Ru adatom on Ag(111), unreacted with the surface by PBEsol (remark: the same calculation in r2SCAN+rVV10 missed its lab check) -> −E_ads, relative to the free atom (positive for stable adsorption) 3.05 eV
gaseous AlMe2(NiPr2), name: (diisopropylamido)dimethylaluminium by ωB97X-D3(BJ) -> Hirshfeld partial charge on aluminum 0.55 e, Hirshfeld charge per methyl ligand -0.20 e, Hirshfeld charge on the diisopropylamido ligand -0.16 e
amorphous indium gallium zinc oxide with an atomic ratio of In:Ga:Zn = 1:1:4, Zn atom (neighbours O at 1.89, 1.90 and 1.90 Å; nearest metal Zn at 3.01 Å; 2.31 Å from the defect) at an O vacancy (charge +2; the missing O was bonded to 1 In and 3 Zn; nearest metals Zn at 2.0 Å, Zn at 2.3 Å, In at 2.4 Å, Zn at 2.6 Å and Zn at 3.3 Å) by r2SCAN (remark: not checked against measurements; a learned potential made the glass; without the cell's charged background, about 0.2 eV higher per unit of positive charge; with the core hole its sign may differ) -> Zn 1s binding energy shift without final-state effects, relative to the Zn average in the defect-free film 0.91 eV, Zn 1s binding energy shift without final-state effects, relative to the same atom in the absence of the defect 1.18 eV
Ta(N(CH3)2)5(NH) adsorbed on N-terminated ε-TaN(10-11) by RPBE//rev-vdW-DF2 (remark: the same calculation in rev-vdW-DF2 missed its lab check) -> reaction energy to form it from solid tantalum and gaseous CH4, NH3 and H2 11.73 eV
RuSi(110) (CsCl type, Ru/Si-terminated): cyclo[C(CH2CH3)(SiI3)CHCHCHCH]* → cyclo[C(CH2CH3)(SiI2)CHCHCHCH]* + I* by r2SCAN+rVV10//rev-vdW-DF2 (remark: the same calculation in rev-vdW-DF2 missed its lab check) -> forward activation barrier from the adsorbed reactant 0.49 eV, transition-state energy referenced to the vapor-phase reactant -1.04 eV
gas-phase reaction ZrF4(AsH3) → ZrF4 + AsH3 by ωB97M-V//PBE0-D3(BJ) (remark: not checked against measurements) -> BDE_298 27.5 kJ mol⁻¹, G(products) − G(reactants) at 298 K and 1 bar -9 kJ mol⁻¹, G(products) − G(reactants) at 500 K and 1 bar -36 kJ mol⁻¹, G(products) − G(reactants) at 700 K and 1 bar -63 kJ mol⁻¹
Si solute at the Σ13 (431)/[-111] symmetrical tilt grain boundary of bcc Mo, substituting on the most compressed Mo site, one solute atom per 1.01 nm² by r2SCAN (remark: this method missed its lab check) -> dopant or impurity segregation energy, bulk Mo substitutional site as zero (negative if trapped) -0.77 eV
monoclinic (P21/c) ZrO2, clamped to the polar phase's (111) plane at +3% biaxial strain, in its own lowest orientation by LDA (remark: not checked against measurements) -> relative energy (polar Pca2_1 film = 0) -50.2 meV per formula unit
gaseous V(OH), name: hydroxovanadium by CCSD(T)//ωB97X-D3(BJ) (remark: not checked against measurements) -> ionisation energy (vertical) 6.93 eV, adiabatic ionization energy 6.78 eV, vertical electron affinity 0.82 eV, adiabatic electron affinity (AEA) 0.86 eV, negative-ion vertical detachment energy 0.89 eV
InGaZnO4 in a low-density amorphous state at 5.53 g/cm³, Ga atom (bonded to 4 O; to 5 O without the defect; 2.21 Å from the defect) at an O vacancy (charge +2; the missing O was bonded to 1 In, 2 Ga and 1 Zn; nearest metals Ga at 2.1 Å, Ga at 2.2 Å, In at 2.5 Å, Zn at 2.8 Å and Ga at 3.7 Å) by LAK on r2SCAN geometries (remark: such values missed their lab check; a learned potential made the glass; the sign means little, as η is near 1) -> ⁷¹Ga NMR quadrupolar coupling parameter C_Q 14.3 MHz
one iodine atom incorporated on the silicon sublattice in the outermost plane of the silicon-terminated (011) face of PtSi, axes b < a < c, I relaxes off the site by RPBE on rescaled rev-vdW-DF2 geometries (remark: the same calculation in rev-vdW-DF2 missed its lab check on pure metals; metastable, as the impurity lies lower away from the site) -> E_sub (I from HI(g) − ½H2(g), Si to Si(s)) -0.41 eV, segregation energy relative to the equivalent site 5.1 Å below the surface (negative if this site is favored) -4.47 eV
F_i defect in amorphous In-Ga oxide, cation ratio In:Ga = 1:2, at a site where it rests at charge -1 as a fluoride ion, with F bonded to In at 2.11 Å, Ga at 2.12 Å, In at 2.46 Å, Fermi level at the conduction band minimum, against ½F2 by HSE06 (remark: a learned potential made the glass; not checked against measurements; one site in one model) -> defect formation energy E^f[X^q] for q = -1 -3.20 eV